Calculated properties

Crystal	Symmetry	System	Functional	Remark	γ_surf [J/m2]
(010)-oriented MgCdS2 surface	#26	14.1-Å-thick slab	GGA-PBEsol	-	0.43
(11-20)-oriented Li2UN2 surface	#164	5.2-Å-thick slab	PET-OMat-S (machine-learned potential)	-	1.06
(110)-oriented Cs3CoH6 surface	#225	6.2-Å-thick slab	SevenNet-0+D3(BJ) (machine-learned potential)	-	0.23
(110)-oriented Rb3As2 surface	#15	6.3-Å-thick slab	N12	doubtful: it includes the strain energy of another functional's geometry	0.08
(100)-oriented Cu2InSn surface	#59	4.1-Å-thick slab	DFT-LDA	doubtful: it includes the strain energy of another functional's geometry	1.26
IrIn2O6	P42/mnm	(001) surface, 19.7 Å film	DFT-LDA	doubtful: it includes the strain energy of another functional's geometry	1.95
(010)-oriented Fe2Pt2PdNi surface	#8	3.8-Å-thick slab	HSE06 hybrid DFT	doubtful: it includes the strain energy of another functional's geometry	1.91
RuCu5	C2/m	(100) surface, 7.7 Å film	GGA-PBEsol	-	1.90
(10-10)-oriented VCu2 surface	#191	10.7-Å-thick slab	GGA-PBEsol	-	2.67
(10-10)-oriented TiNb2Zn6 surface	#191	18.9-Å-thick slab	WC	doubtful: it includes the strain energy of another functional's geometry	2.17
(100)-oriented Cd5S4Se surface	#82	4.6-Å-thick slab	r²SCAN+rVV10	-	0.77
(010)-oriented ZrTiMo2C4 surface	#12	6.2-Å-thick slab	SevenNet-l3i5 (machine-learned potential)	-	2.38
(100)-oriented Hf4TaN4 surface	#87	14.0-Å-thick slab	MACE-MPA-0 (machine-learned potential)	-	1.90
(111)-oriented WIr3 surface	#221	6.7-Å-thick slab	MACE-MPA-0 (machine-learned potential)	-	2.44
LaRuNiAs2	P4/nmm	(100) surface, 6.4 Å film	HSE06 hybrid DFT	doubtful: it includes the strain energy of another functional's geometry	1.33
LiPrGe	P-62m	(10-10) surface, 6.2 Å film	r2SCAN meta-GGA	doubtful: the cell isn't fully relaxed	1.14
BiF3	Pnma	(100) surface, 6.5 Å film	HSE06 hybrid DFT	-	0.38
(11-20)-oriented KRhF6 surface	#166	11.3-Å-thick slab	GGA-PBEsol	-	0.07
(110)-oriented HfZrAg2 surface	#99	12.1-Å-thick slab	r2SCAN meta-GGA	-	1.68
(10-11)-oriented SrMn2F6 surface	#162	14.0-Å-thick slab	GGA-PBEsol	-	0.40
(100)-oriented MgZn2O3 surface	#31	9.7-Å-thick slab	AM05	doubtful: it includes the strain energy of another functional's geometry	1.26
(001)-oriented CsVS2 surface	#15	10.3-Å-thick slab	r²SCAN+SOC	-	0.54
Hf2TaNbGe2	Immm	(001) surface, 7.3 Å film	HSE06 hybrid DFT	doubtful: it includes the strain energy of another functional's geometry	1.87
Ca2Cu3Ga	P63/mmc	(10-10) surface, 13.8 Å film	HISS	doubtful: it includes the strain energy of another functional's geometry	0.68